Simulation summary

Within LAK on r2SCAN geometries, an H atom (of a hydroxyl; nearest O at 0.966 and 2.40 Å; its O has Ga at 1.89 Å (which has 4 O), In at 2.22 Å (6 O)) at interstitial H (charge +1; as a hydroxyl; nearest metals Ga at 2.5 Å, In at 2.7 Å, In at 3.0 Å, In at 3.3 Å and Zn at 3.5 Å) in amorphous In-Ga-Zn-O (In:Ga:Zn = 2:1:1) (remark: such values missed their lab check, which had only other elements; a learned potential made the glass) is found to have a ²H C_Q of 0.298 MHz and an electric-field-gradient (EFG) asymmetry η of 0.04.
An H atom (of a hydroxyl; nearest O at 0.983 and 1.99 Å; its O has In at 2.10 Å (which has 4 O), In at 2.13 Å (5 O)) at interstitial H (charge +1; as a hydroxyl; nearest metals In at 2.7 Å, In at 2.8 Å, In at 3.1 Å, In at 3.2 Å and In at 3.2 Å) in a-In2O3 was studied in r2SCAN (remark: such values missed their lab check, which had only other elements; a learned potential made the glass; includes a lasting rearrangement of the glass), where its ²H C_Q equals 0.241 MHz and its electric-field-gradient (EFG) asymmetry η equals 0.08.
Within r2SCAN, an H atom (of a hydroxyl; nearest O at 0.974 and 2.04 Å; its O has Ga at 1.89 Å (which has 4 O), Ga at 1.95 Å (5 O)) at interstitial H (charge -1; as a hydroxyl; nearest metals Ga at 2.5 Å, Ga at 2.5 Å, Ga at 2.6 Å, Ga at 2.7 Å and Ga at 2.7 Å) in a-Ga2O3 (remark: such values missed their lab check, which had only other elements; a learned potential made the glass; metals trap two of the electrons, and in HSE06 such forms are almost never as stable as charge +1; includes a lasting rearrangement of the glass) is found to have a ²H C_Q of 0.266 MHz and an electric-field-gradient (EFG) asymmetry η of 0.10.
Within HSE06 on r2SCAN geometries, an H atom (of a hydroxyl; nearest O at 0.989 and 1.87 Å; its O has In at 2.11 Å (which has 5 O), In at 2.25 Å (5 O), In at 2.31 Å (6 O)) at interstitial H (charge +1; as a hydroxyl; nearest metals In at 2.5 Å, In at 2.6 Å, Ga at 2.6 Å, In at 2.6 Å and In at 2.7 Å) in amorphous In-Ga mixed oxide with a molar In-to-Ga ratio of 2:1 (remark: such values missed their lab check, which had only other elements; a learned potential made the glass) is found to have a ²H C_Q of 0.222 MHz and an electric-field-gradient (EFG) asymmetry η of 0.06.
An H atom (neighbours Zn at 1.61 Å (which has 3 O), Ga at 1.75 Å (4 O); nearest O at 2.40 and 2.52 Å; H at 2.07 Å) at an O vacancy holding two H (charge 0; as two H on metals; the missing O was bonded to 2 In, 1 Ga and 1 Zn; nearest metals Ga at 2.2 Å, Zn at 2.2 Å, In at 2.2 Å, In at 2.3 Å and In at 3.6 Å) in amorphous In-Ga-Zn-O (In:Ga:Zn = 10:1:1) was studied in LAK on r2SCAN geometries (remark: such values missed their lab check, which had only other elements; a learned potential made the glass), where its ²H C_Q equals 0.070 MHz and its electric-field-gradient (EFG) asymmetry η equals 0.46.
Within r2SCAN, an H atom (neighbours Ga at 1.67 Å (which has 3 O), Zn at 1.89 Å (3 O); nearest O at 2.70 and 2.76 Å) at an O vacancy holding one H (charge +1; as H on metal; the missing O was bonded to 1 In, 2 Ga and 1 Zn; nearest metals Ga at 2.0 Å, Ga at 2.0 Å, Zn at 2.1 Å, In at 2.4 Å and Zn at 3.7 Å) in low-density amorphous structure of InGaZnO4 at 5.24 grams per cubic centimetre (remark: such values missed their lab check, which had only other elements; a learned potential made the glass; the structure isn't a minimum in HSE06) is found to have a ²H C_Q of 0.062 MHz and an electric-field-gradient (EFG) asymmetry η of 0.10.
Within HSE06 on r2SCAN geometries, an H atom (of a hydroxyl; nearest O at 0.981 and 2.03 Å; its O has In at 2.20 Å (which has 5 O), In at 2.23 Å (6 O), Zn at 2.31 Å (3 O)) at interstitial H (charge -1; as a hydroxyl; nearest metals Zn at 2.6 Å, In at 2.6 Å, In at 2.7 Å, Ga at 2.8 Å and Ga at 3.1 Å) in amorphous In-Ga-Zn-O (In:Ga:Zn = 4:2:3) (remark: such values missed their lab check, which had only other elements; a learned potential made the glass; it may ionize in a larger cell; metals trap two of the electrons, and in HSE06 such forms are almost never as stable as charge +1) is found to have a ²H C_Q of 0.253 MHz and an electric-field-gradient (EFG) asymmetry η of 0.04.
An H atom (neighbours Ga at 1.53 Å (which has 3 O); nearest O at 2.72 and 2.78 Å; H at 2.01 Å) at an O vacancy holding two H (charge 0; as two H on metals; the missing O was bonded to 1 In, 1 Ga and 1 Zn; nearest metals Ga at 2.2 Å, Zn at 2.2 Å, In at 2.3 Å, Zn at 3.3 Å and Zn at 3.5 Å) in amorphous In-Ga-Zn-O (In:Ga:Zn = 1:3:6) was studied in HSE06 on r2SCAN geometries (remark: such values missed their lab check, which had only other elements; a learned potential made the glass), where its ²H C_Q equals 0.084 MHz and its electric-field-gradient (EFG) asymmetry η equals 0.01.
Within HSE06 on r2SCAN geometries, an H atom (neighbours Ga at 1.64 Å (which has 3 O), In at 2.02 Å (5 O); nearest O at 2.52 and 2.60 Å; H at 2.21 Å) at an O vacancy holding two H (charge 0; as two H on metals; the missing O was bonded to 1 In and 2 Ga; nearest metals Ga at 1.9 Å, Ga at 2.0 Å, In at 2.2 Å, In at 3.5 Å and Ga at 3.7 Å) in amorphous In-Ga mixed oxide with a molar In-to-Ga ratio of 1:1 (remark: such values missed their lab check, which had only other elements; a learned potential made the glass) is found to have a ²H C_Q of 0.084 MHz and an electric-field-gradient (EFG) asymmetry η of 0.07.
Within LAK on r2SCAN geometries, an H atom (of a hydroxyl; nearest O at 0.979 and 1.95 Å; its O has Zn at 2.01 Å (which has 4 O), Zn at 2.02 Å (4 O), Zn at 2.04 Å (4 O)) at interstitial H (charge +1; as a hydroxyl; nearest metals Zn at 2.5 Å, Zn at 2.5 Å, In at 2.7 Å, Zn at 2.7 Å and In at 3.0 Å) in amorphous In-Ga-Zn-O (In:Ga:Zn = 2:1:3) (remark: such values missed their lab check, which had only other elements; a learned potential made the glass) is found to have a ²H C_Q of 0.251 MHz and an electric-field-gradient (EFG) asymmetry η of 0.02.
An H atom (neighbours Zn at 1.81 Å (which has 3 O), Zn at 1.83 Å (2 O), Zn at 1.84 Å (3 O); nearest O at 2.83 and 2.91 Å) at an O vacancy holding one H (charge -1; as H on metal; the missing O was bonded to 4 Zn; nearest metals Zn at 1.8 Å, Zn at 1.8 Å, Zn at 2.2 Å, Zn at 2.7 Å and Zn at 3.3 Å) in amorphous Ga-Zn mixed oxide with a molar Ga-to-Zn ratio of 1:5 was studied in HSE06 on r2SCAN geometries (remark: such values missed their lab check, which had only other elements; a learned potential made the glass; metals trap two of the electrons, and in HSE06 such forms are almost never as stable as charge +1), where its ²H C_Q equals -0.041 MHz and its electric-field-gradient (EFG) asymmetry η equals 0.13.
An H atom (neighbours Ga at 1.69 Å (which has 3 O), Ga at 1.73 Å (4 O); nearest O at 2.50 and 2.56 Å) at an O vacancy holding two H (charge 0; as two H on metals; the missing O was bonded to 3 Ga; nearest metals Ga at 1.6 Å, Ga at 2.0 Å, Ga at 2.1 Å, Ga at 3.5 Å and Ga at 3.5 Å) in amorphous Ga-Zn oxide (Ga:Zn = 5:1) was studied in r2SCAN (remark: such values missed their lab check, which had only other elements; a learned potential made the glass), where its ²H C_Q equals 0.068 MHz and its electric-field-gradient (EFG) asymmetry η equals 0.27.